Calculations on the aqueous conversion of [Fe(C4H14N3)(OH)(H2O)3]³⁺ (octahedral, sextet, ligand bound by 2 amine N, protonated at amine N) to [Fe(C4H15N3)(OH)2(H2O)3]³⁺ (octahedral, sextet, ligand bound by 1 amine N, protonated at amine N ×2) (balanced by liquid water; ligand, in any protonation state: diethylenetriamine) with PBE0-D3(BJ)/SMD//B3LYP-D4 with no outer waters (remark: not checked against measurements) yield a ΔG° at 25 °C of -6.8 kJ mol⁻¹.
With DD-r2SCAN, we obtain for a C-on-O substitution next to a Zn-on-In substitution in c-In₂O₃ (in its lowest form at each charge) (remark: not checked against measurements) a minimum eigenvalue of the elastic dipole tensor P(q = +3), electron chemical potential at the VBM (positive for a defect that expands the host) of 9.2 eV, a middle of the three eigenvalues of the elastic dipole P, charge state q = +3, Fermi level pinned at the VBM, P > 0 for expansion of 11.3 eV and a maximum principal elastic dipole, charge +3, EF − E_VBM = 0 (positive for expansion) of 19.1 eV.
With rev-vdW-DF2, we obtain for Ru(C2H5)Cp(CO)2 adsorbed on Ru(0001) precovered with 10.1 O per nm² (1.59 nm² cell) a sum of net atomic Bader charges over the adsorbate of -0.15 e.
Calculations on MoO2(acac)2 adsorbed on Mo(110) precovered with 5.7 CH3 per nm² (1.75 nm² cell, acac: acetylacetonate) with rev-vdW-DF2 yield a sum of net atomic Bader charges over the adsorbate of -2.63 e, a ΔΦ_ads of -0.09 eV and a highest adsorbate normal-mode frequency (harmonic approximation) of 3113 cm-1.
Calculations on adsorbed PF₃ on Al/Ru-terminated RuAl(110) with detailed balance with unit sticking on rev-vdW-DF2 (remark: this method missed its lab check on binding energies) yield a log10 of the desorption rate constant in s⁻¹ at 200 °C of -4.4, a log10 of the desorption rate constant in s⁻¹ at 300 °C of -0.8 and a log10 of the desorption rate constant in s⁻¹ at 400 °C of 1.7.
With BEEF-vdW on rev-vdW-DF2 geometries, we obtain for an ordered monolayer of the amine C6H7N (R-NH2 → RNH2*, R = phenyl) on clean Rh(111) single-crystal surface (remark: not checked against measurements; a small difference, which magnifies errors) an incremental reaction energy per added molecule (3.22 → 4.02 nm⁻², negative if exothermic) of 0.3 eV.
With harmonic transition-state theory on optB88-vdW//rev-vdW-DF2, we obtain for the reaction Ni(tmeda)Cl2* + Al(N(CH3)2)2* → Ni(tmeda)Cl* + Al(N(CH3)2)2Cl* on Al-terminated Ni2Al3(10-11) (tmeda: tetramethylethylenediamine) (remark: the same calculation in rev-vdW-DF2 missed its lab check on barriers) a log10 of the forward rate coefficient in s⁻¹ per surface site at 200 °C, for unit coverages of the reactants of 9.6, a log10 of the forward rate coefficient in s⁻¹ per surface site at 300 °C, for unit coverages of the reactants of 10.4, a log10 of the forward rate coefficient in s⁻¹ per surface site at 400 °C, for unit coverages of the reactants of 11.0 and a log10 of the reverse rate coefficient in s⁻¹ per surface site at 300 °C, for unit coverages of the reacting species of 1.8.
Calculations on Mn on Ga's site next to a vacancy of Ga in wurtzite GaN (P63mc) (charge -3, spin 2, about Cs symmetry, nucleus: Ga with 4 N at 1.85 to 1.99 Å, 3.11 Å from the atom with the most spin, mean of 2 alike) with r2SCAN on HSE06 geometries (remark: may be spin-contaminated) yield a CQ(⁶⁹Ga) of -31.7 MHz and a net unpaired spin inside the atomic Voronoi polyhedron of 0.009 electrons.